Computed values

BP (space group F-43m) doped with O to 1.3×10²¹ cm⁻³ (3.12% substitution of P), periodic array of neutral dopants, at the undoped r2SCAN lattice, site symmetry 3m, no spin-orbit coupling by r2SCAN (remark: not checked against measurements) -> calculated mean energy of the majority-spin in-gap impurity band above the valence band maximum 0.61 eV, calculated minimum energy E_min of the impurity-derived majority-spin gap states (vs. VBM) 0.46 eV, calculated E_top − E_VBM of the majority-spin in-gap impurity band 0.69 eV, occupancy of the majority-spin in-gap impurity band 100 %, fraction of the majority-spin in-gap impurity band localized on O 6 %, combined contribution of the sites adjacent to the O dopant to the spin-majority defect band in the gap 42 %
gallium antimonide, H_i–Ga_Sb, charge -1, Cs but nearly C3v symmetry, local vibrational mode: the 2nd highest of 5, a bend or wag of H across its bonds to Ga and Ga by r2SCAN (remark: less sure, as it changed much with one k-point) -> harm. freq. 293 cm^-1
4H-silicon carbide [No. 186], O_i–H_i, net spin 1 μB at charge 0 and 0 μB at charge -1, in a metastable form at charge -1 by r2SCAN (remark: one charge is never the lowest (negative U); one charge would lose its carrier to a band; from an extrapolated curve; such barriers missed their lab check, and real ones can be far lower) -> Eb (Marcus), electron capture, q = 0 0.20 eV, Marcus activation energy for hole capture by the defect in charge state -1 2.44 eV
one Cd atom on free-standing monolayer 1H-MoSe2 with O in place of one Se of the upper face, at the transition state for passing through by r2SCAN+rVV10 -> height above the mid-plane of the sheet -0.39 Å, net Bader charge of Cd 0.56 e, Hirshfeld-partitioned spin magnetization on Cd 0.00 μ_B, total magnetization 0.0 μ_B, d_min(Cd–O) 2.22 Å, d_min(Cd–Se) 2.50 Å